First-principles data

Al1 Ba4 Ga1 Ir2 in Pm
functional: BLYP
remark: doubtful: it includes the strain energy of another functional's geometry
formation energy referenced to the R3m phases of Ba2IrAl and Ba2IrGa: -1.927 meV atom⁻¹